- NiSi (space group Pnma), C-N pair (both atoms off-center substitutionals on Ni sites), MnP type structure, 96-site supercell, 3.17 Å apart, on lattice sites 3.34 Å apart, sharing 1 host neighbour, C beside 4 Si and 1 Ni, N beside 3 Si and 1 Ni: r2SCAN meta-GGA minimum N-Si distance 1.80 Å, off-center displacement of N 1.04 Å
- Si(SiH3)F2-H + ClO⁻ reaction (aqueous Si-H oxidation, cluster model of Si), 3 further explicit waters, etchant at 1 mol/L, multistep oxidation: ωB97M-V/C-PCM//B3LYP-D4 (remark: this method missed its lab check; no saddle was found, so a constrained structure stands in for it) Gibbs energy of activation Δ‡G for TS1 measured from the isolated reactants (formation of the Si-O bond, 25 °C) 29.8 kJ/mol
- (SH + H)/Ge(100)-(2×1) (one pair per dimer, all SH on one side of the row), C atom (in C6H18HfN3; bonded to 3 H and N; one of 6 alike) of the adsorbed product of the step S-H* + Hf(NMe2)4 → S-Hf(NMe2)3* + HNMe2, coverage 0.78 per nm²: PBEsol ΔSCF on r2SCAN+rVV10 geometries (remark: not checked against measurements; the product may have lower forms) core-level C 1s binding-energy shift relative to C bonded to 3 H and N in gaseous Hf(NMe2)4, a mean over 8 such atoms -0.09 eV
- amorphous indium gallium zinc oxide with an atomic ratio of In:Ga:Zn = 2:1:2, O atom (bonded to 3 In and 1 Ga; 2.75 Å from the defect) at interstitial H (charge -1; as H on metal; nearest metals In at 1.8 Å, Zn at 1.9 Å, Ga at 2.7 Å, Zn at 2.8 Å and In at 3.6 Å): LAK on r2SCAN geometries (remark: such values missed their lab check; a learned potential made the glass; usually not the lowest form at this charge; includes a lasting rearrangement of the glass) ¹⁷O quadrupolar coupling constant C_Q 3.23 MHz
- layered hexagonal phase of AlN containing strontium at 4.17% and germanium at 4.17% of the cation sites, constrained to stay flat, stress-free, one quasi-random Al44Sr2Ge2N48 cell: DFT (PBEsol) (remark: not checked against measurements) lattice parameter a 3.339 Å, lattice constant c 4.226 Å
- Sc-doped polar orthorhombic HfO2 (Pca2₁) with Sc on 12.5% of cation sites and charge-compensating vacancies on 3.12% of O sites, (111) film at 0% biaxial strain, one quasi-random Hf28Sc4O62 cell, uniform polarization reversal with the polar and spacer layers swapping roles: r2SCAN meta-GGA (remark: not checked against measurements; the band's highest image may be no saddle) switching barrier Eb 61.3 meV per formula unit
- isolated Na adatom on the bare AlN(10-10) surface: r2SCAN+rVV10 (remark: this method missed its lab check on barriers) hopping diffusion barrier E_hop along the lowest-barrier direction 0.041 eV, activation energy for surface diffusion by hopping, second-lowest-barrier direction 0.801 eV
- elementary step CH3CHCH2* → CH2CHCH2* + H* on the Si-precovered (15.3 per nm²) Si-terminated IrSi(011) surface, axes b < a < c, 1.57 nm² cell: RPBE//rev-vdW-DF2 (remark: the barrier may be too high, as the path starts above the reactants' lowest state; the layer is metastable) ETS − E(gas-phase reactant) 0.48 eV, TS energy shift, covered minus clean surface, gas-referenced 0.16 eV
- the reaction SiH2Cl2* → SiHCl2* + H* on Ru/Si-terminated CsCl-type RuSi(110) precovered with 16.5 Ru per nm², 0.97 nm² cell: harmonic transition-state theory on r2SCAN+rVV10//rev-vdW-DF2 (remark: the same calculation in rev-vdW-DF2 missed its lab check on clean surfaces' barriers; the program warned about an electronic state; an adsorbed state may be short-lived; it may split as it lands; the surface itself rearranges; no saddle was found on the path; further bonds break past the saddle) log10 k_fwd (s⁻¹) at 200 °C 12.2, log10 k_fwd (s⁻¹) at 300 °C 12.6, log10 k_fwd (s⁻¹) at 400 °C 12.8
- surface formed by adsorbing HCl on bare GaAs(110) at an areal density of 0.7 nm⁻², reaction HCl(g) → HCl(surface, split or whole), 1.35 nm² cell: RPBE//r2SCAN+rVV10 (remark: r2SCAN+rVV10 missed its lab check on metals) mean energy change of the reaction on going from zero to this coverage -0.71 eV
- beta-Ga2O3, substitutional strontium on the gallium site, on the Ga site with 6 O neighbours at a mean 2.00 Å, net spin 1 μB at charge 0 and 0 μB at charge -1: HISS (remark: the same atoms are lower as another defect; such barriers missed their lab check, and real ones can be far lower) ΔEb for electron capture, q = 0 (classical, from potential energy curves along the configuration coordinate) 0.97 eV, ΔEb for e⁻ capture (Marcus), initial charge state 0 1.22 eV
- amorphous In-Zn oxide (In:Zn = 2:1), In atom (bonded to 6 O at 2.09 to 2.42 Å), defect-free, quenched sample 7: HSE06 on r2SCAN geometries (remark: such values missed their lab check, which had only other elements; a learned potential made the glass) ¹¹⁵In quadrupolar coupling constant C_Q 229 MHz